Calculated properties

an O vacancy with added NH near the interface of HfO2/SiO2 on Si(001) (model 2), 0.0 Å into the Si from interface 1, the upper (001) face of Si against SiO2 by r²SCAN (remark: one site in one model; this method missed its lab check) -> N-H bond length, charge state 0 1.017 Å, harmonic N–H stretching wavenumber in charge state 0 3491 cm-1, N-H stretching-mode wavenumber including anharmonicity, charge state 0 3347 cm-1, harmonic N-D stretching-mode wavenumber in the 0 charge state 2551 cm-1, anharmonic N-deuterium stretching vibrational frequency in the 0 charge state 2473 cm-1